First-principles data

[rev-vdW-DF2] FeAuI4 [I-4] (remark: not the ground state): N(E) within ~0.2 eV of EF = 0.336 states/eV per atom, spin polarization P close to the Fermi level = -5.26 %, highest spin moment of any atom = 3.439 μ_B
[BEEF-vdW] InNiAu2Cu [P3m1]: N(E) within ~0.2 eV of EF = 0.591 states/eV per atom
[GGA-PBEsol] Al3InN2As2 [P3m1], at 20 GPa: N(E) within ~0.2 eV of EF = 0.101 states/eV per atom
[revTPSS] Ta2SiC [P63/mmc], on the lattice of Ta2GaC: N(E) within ~0.2 eV of EF = 0.493 states/eV per atom
[HSE] Ta4N2PAs [P-6m2], in the unit cell of V4N2PAs: N(E) within ~0.2 eV of EF = 0.355 states/eV per atom
[r²SCAN] NiPtGe [P4/nmm]: N(E) within ~0.2 eV of EF = 0.147 states/eV per atom, Drude ħω_p (rms average over x, y and z) = 3.556 eV, ωp (basal plane) = 3.723 eV, Drude ħω_p (c-axis component) = 3.197 eV, direction-averaged resistivity scaling figure of merit (ρ0λ) = 28.80 10⁻¹⁶ Ω m², (ρλ)_ab = 26.34 10⁻¹⁶ Ω m²
[r2SCAN+rVV10] CrB4 (chromium tetraboride) [Immm], +1.6% biaxial strain in (001), no Poisson relaxation: N(E) within ~0.2 eV of EF = 0.121 states/eV per atom, strain energy = 7.650 meV/atom, average in-plane stress (tensile positive) = 10.05 GPa
[DFT-LDA] ZrRuIrSi2 [I-4m2], on the lattice of ZrRuCoSi2: N(E) within ~0.2 eV of EF = 0.465 states/eV per atom
[GGA-PBEsol] ZnPtAgSc [F-43m], in the unit cell of ScRhPtZn: N(E) within ~0.2 eV of EF = 0.460 states/eV per atom, mean magnitude of the group velocity on the Fermi surface = 6.611 10⁵ m/s, Drude ħω_p (rms average over x, y and z) = 6.103 eV, direction-averaged resistivity scaling figure of merit (ρ0λ) = 9.156 10⁻¹⁶ Ω m²
[r2SCAN-L] Bi2TiZr3P2 [P3m1]: N(E) within ~0.2 eV of EF = 0.342 states/eV per atom
[HSE] Ti2HfSi6 [C222]: N(E) within ~0.2 eV of EF = 0.312 states/eV per atom
[DFT-LDA] MgTiGa2 [P4/mmm], +1.6% uniaxial strain along [001]: N(E) within ~0.2 eV of EF = 0.387 states/eV per atom, mean magnitude of the group velocity on the Fermi surface = 5.157 10⁵ m/s, strain energy = 2.048 meV/atom, stress along the uniaxial loading direction (positive for tension) = 2.538 GPa
[vdW-DF-cx] L12 Pd3Fe [Pm-3m]: N(E) within ~0.2 eV of EF = 0.859 states/eV per atom, spin polarization P close to the Fermi level = -51.22 %, highest spin moment of any atom = 3.335 μ_B; vs measured: ordered moment 2.86 μB (for Fe, ordered alloy, neutron diffraction)
[mBEEF] Ni2CuGa3 [P-3m1]: N(E) within ~0.2 eV of EF = 0.286 states/eV per atom
[SG4] SnCuAg2 [Amm2]: N(E) within ~0.2 eV of EF = 0.272 states/eV per atom
[GGA-PBEsol] CrGa2Te4 [P-3m1]: N(E) within ~0.2 eV of EF = 0.381 states/eV per atom, spin polarization P close to the Fermi level = 52.23 %, highest spin moment of any atom = 3.935 μ_B
[BEEF-vdW] Pt3Ru2 [R-3m], +2.4% (0001) biaxial strain: N(E) within ~0.2 eV of EF = 1.255 states/eV per atom, strain energy = 25.47 meV/atom, average in-plane stress (tensile positive) = 10.51 GPa
[vdW-DF-cx] PdGeSe4 [P2/m]: N(E) within ~0.2 eV of EF = 0.302 states/eV per atom
[r²SCAN] Ni3Sn-type InSc3: N(E) within ~0.2 eV of EF = 1.766 states/eV per atom
[HSE] NiIr2 [P-3m1], under uniaxial strain of +2% in the [11-20] direction, other dimensions fixed: N(E) within ~0.2 eV of EF = 0.522 states/eV per atom, spin polarization P close to the Fermi level = 10.87 %, highest spin moment of any atom = 1.281 μ_B, strain energy = 9.186 meV/atom, stress along the uniaxial loading direction (positive for tension) = 10.64 GPa
[AM05] CuAgZr2 [P4/mmm]: N(E) within ~0.2 eV of EF = 0.913 states/eV per atom, mean magnitude of the group velocity on the Fermi surface = 4.462 10⁵ m/s
[MS-PBEl] Pt2CaBaN2 [P-4m2]: N(E) within ~0.2 eV of EF = 0.281 states/eV per atom
[rMS-RPBEl] ScTiCu4GeAl [P4/mmm]: N(E) within ~0.2 eV of EF = 0.343 states/eV per atom
[r²SCAN] Sc2C (discandium carbide) [P6_3/mmc]: N(E) within ~0.2 eV of EF = 0.636 states/eV per atom, Drude ħω_p (rms average over x, y and z) = 1.908 eV, ωp (basal plane) = 2.223 eV, Drude ħω_p (c-axis component) = 1.018 eV, direction-averaged resistivity scaling figure of merit (ρ0λ) = 27.05 10⁻¹⁶ Ω m², (ρλ)_ab = 20.06 10⁻¹⁶ Ω m²
[HSE] ZnCdMg [Imma]: N(E) within ~0.2 eV of EF = 0.240 states/eV per atom
[GGA-PBEsol] InZnAgTi [P4mm]: N(E) within ~0.2 eV of EF = 0.560 states/eV per atom, mean magnitude of the group velocity on the Fermi surface = 3.910 10⁵ m/s, VRH shear modulus G = 43.82 GPa, Hill-averaged Young's modulus = 115.8 GPa, C11 = 158.1 GPa, C12 = 77.06 GPa
[HSE12+SOC] Ga3Ag2Ca [P6/mmm], in the unit cell of CaPd2Ga3 (remark: doubtful: the k-mesh, or the interpolation on it, may be too coarse): N(E) within ~0.2 eV of EF = 0.227 states/eV per atom
[MS1] InMn [P6/mmm], under uniaxial strain of +2% in the [11-20] direction, other dimensions fixed: N(E) within ~0.2 eV of EF = 0.550 states/eV per atom, spin polarization P close to the Fermi level = -46.84 %, highest spin moment of any atom = 3.782 μ_B
[GGA-PBEsol] BiLiCa [I4/mmm], in the unit cell of CaMgBi: N(E) within ~0.2 eV of EF = 0.319 states/eV per atom
[r²SCAN] CuMo2C [P6_3/mmc]: N(E) within ~0.2 eV of EF = 0.493 states/eV per atom
[BEEF-vdW] TaNbSi2C4 [P3m1], -2.4% strain applied along the [11-20] axis: N(E) within ~0.2 eV of EF = 0.404 states/eV per atom, strain energy = 7.604 meV/atom, stress along the uniaxial loading direction (positive for tension) = -8.116 GPa
[DFT-LDA] YTiRuAg [P4mm], on the lattice of YScRuAg: N(E) within ~0.2 eV of EF = 0.868 states/eV per atom, mean magnitude of the group velocity on the Fermi surface = 3.080 10⁵ m/s